r2SCAN predicts that the 14 Ga atoms in amorphous indium gallium zinc oxide with an atomic ratio of In:Ga:Zn = 3:1:1 (sample 8, generated by quenching, no defect introduced) (remark: not checked against measurements; a learned potential made the glass) has a site-averaged Ga 1s binding energy shift ΔE_B neglecting final-state effects for the 8 atoms with a first coordination shell of 4 O, relative to the overall Ga average of 0.05 eV and a site-averaged Ga 1s binding energy shift ΔE_B neglecting final-state effects for the 5 atoms with a first coordination shell of 5 O, relative to the overall Ga average of -0.01 eV.